Calculated properties

Crystal  Case  Method  Remark  0/-1 trap level above the valence band edge of amorphous Si$_{3}$N$_{4}$ [eV]
O_i near the SiO$_{2}$/Si$_{3}$N$_{4}$ interface  5.5 Å from interface 1 in a-SiO$_{2}$, bonded to 2 Si for q = 0 and to 2 Si for q = -2  HISS  one site in one model; a metastable level in HSE06; the defect moves or rebonds away from this site; the same calculation in HSE06 missed its lab check  2.06